Computed values

When the band of the Sn-O stretch of OH bonded to Sn (the higher in wavenumber of 2 such; one mode per cell) at the reacting site before the step Sn-O-H* + HfCl4 → Sn-O-HfCl3* + HCl (earlier: SnCl4 binds at O-H and loses Cl as HCl, then H2O replaces the grafted group's Cl with OH, releasing HCl (three times)) on low-cristobalite SiO$_{2}$(101) (single-silanol coverage: 4.9 nm⁻²) (A$_{cell}$ = 1.6 nm²) is calculated with DFT (PBEsol) (remark: not checked against measurements; rough, from few k-points), the infrared intensity (per cell, summed over both in-plane directions) is 7.3 km/mol.
When the band of the Mo-Cl stretch of Cl bonded to Mo (one mode per cell) at the reacting site after the step MoO2Cl2 → MoOCl2* + O* on bare Ir(111) (1.0 nm² cell) is calculated with r2SCAN+rVV10 (remark: not checked against measurements; the product may have lower forms), the infrared intensity (per cell, field normal to the surface) is 39 km/mol.
When the band of the skeletal bend at N bonded to two C and two Rh (mixed with the skeletal bend at Rh bonded to N and 9 Rh; the lower in wavenumber of 2 such; one mode per cell) at the reacting site before the step NMe2* + H* → HNMe2 (earlier: HNMe2 dissociates at a bond to H) on uncovered (111) face of rhodium (A$_{cell}$ = 1.0 nm²) is calculated with r2SCAN+rVV10 (remark: not checked against measurements), the infrared intensity (per cell, field normal to the surface) is 0.0 km/mol.
We ran r2SCAN+rVV10 on the band of the C-H stretch of CH3 bonded to N (3 modes per cell) at the reacting site after the step C-H* + Hf(NMe2)4 → C-Hf(NMe2)3* + HNMe2 on H-passivated diamond(111) with a single H on each top-layer C (A$_{cell}$ = 0.9 nm²) (remark: not checked against measurements; the product may have lower forms) and found that its infrared intensity (per cell, field normal to the surface) is 0.2 km/mol.
We ran r2SCAN+rVV10 on the band of the antisymmetric Ru-C stretch of CH bonded to two C and Ru (mixed with the skeletal bend at CH bonded to two C and Ru; 2 modes per cell) at the reacting site after the step RuCp2 → Ru(C5H5)* + C5H5* on uncovered (111) face of aluminum (A$_{cell}$ = 1.1 nm²) (remark: not checked against measurements; the product may have lower forms) and found that its infrared intensity (per cell, field normal to the surface) is 0.1 km/mol.
We ran r2SCAN+rVV10 on the band of the Si-N stretch of NH2 bonded to Si (mixed with the motion of the slab's own bonds; 9 modes per cell) on β-Si$_{3}$N$_{4}$(0001) surface terminated with 6.0 NH$_{2}$ and 6.0 NH per nm² (A$_{cell}$ = 1.5 nm²) (remark: not checked against measurements) and found that its infrared intensity (per cell, field normal to the surface) is 200 km/mol.
We ran DFT (PBEsol) on the band of the antisymmetric deformation of GeH3 bonded to Ge (2 modes per cell) at the reacting site after the step Ge2H6(g) → Ge2H5* + H* (at two bonded surface atoms (bare Si and bare Si)) on otherwise hydrogen-terminated Si(110) surface (A$_{cell}$ = 1.3 nm²) (remark: not checked against measurements; the product may have lower forms; rough, from few k-points) and found that its infrared intensity (per cell, summed over both in-plane directions) is 46 km/mol.
When the band of the antisymmetric N-C stretch of CH3 bonded to N (one mode per cell) at the reacting site after the step SiMe3(NMe2) → SiMe3* + NMe2* on clean InP(110) slab (A$_{cell}$ = 1.5 nm²) is calculated with DFT (PBEsol) (remark: not checked against measurements; the product may have lower forms; rough, from few k-points), the infrared intensity (per cell, summed over both in-plane directions) is 42 km/mol.